DFT results

Task: estimate the r²SCAN result for a (112)-oriented zircon-type TaBO₄ surface (terminated by O over O and TaB).
Answer: surface relaxation Δz of the outer O atoms (relative to the slab center, outward positive) -0.03 Å